First-principles data

* In4NAs3 (P3m1): PBEsol bulk modulus 63 GPa
* CaZn2O3 (#71): r2SCAN transverse sound velocity vt of the polycrystalline aggregate 3.273 km/s, Debye temperature from elastic wave velocities 483.8 K
* Ta2Nb3Ag (#65): PBEsol bulk modulus 185 GPa
* In4GaScN6 (#25): v2-sregTM reciprocal of the direction-averaged inverse hole effective mass 0.252 m_e
* TiW2Mo4Al (R-3m), R-3m order with 100% unlike pairs: r²SCAN+rVV10 density of electronic states g(E) within roughly 0.4 eV on either side of the Fermi level 0.768 states/eV per atom
* RbBrF (I4/mmm): M06-2X calculated Eg^dir 6.517 eV
* InAl4NAs4 (Imm2): PBEsol volume per atom 21 Å³/atom
* C23H11F5O2S2 (P-1), at 1.5 GPa: r²SCAN+D3(BJ) (remark: doubtful: the cell isn't fully relaxed) calculated bandgap 1.7 eV